Simulation summary

HSE predicts that Pb replacing Al in AlBiS2 (#12) (substituted fraction x = 1/8) (remark: doubtful) has a DOS within ~0.4 eV of EF of 0.131 states/eV per atom.
r²SCAN gives Au replacing Pd in merenskyite (palladium ditelluride) (substituted fraction x = 1/9) a DOS within ~0.4 eV of EF of 0.469 states/eV per atom.